DFT results

- Ba2 S1 Se2 Te1 [P1, triclinic]: optB88-vdW (remark: doubtful: the k-mesh, or the interpolation on it, may be too coarse) excess enthalpy over a mechanical mixture of P1 Ba2Se3S and P1 Ba2Te3S -2.247 meV per atom